DFT results

monoclinic Sc2YLaO6 in Pm was studied in DFT-PBE, where its cell volume per atom equals 13.9 Å³/atom.